BiTeO4 (Cc), neutral Te vacancy (3-fold site), 24-atom cell
functional: evGW0@PBEsol
calculated gap between filled and empty levels: 1.441 eV

antifluorite Mg2Si
functional: DFT (LDA)
calculated gap between filled and empty levels: 0.158 eV
calculated widest gap near the Fermi level: 0.269 eV
measured: band gap = 0.8 eV (approximate value)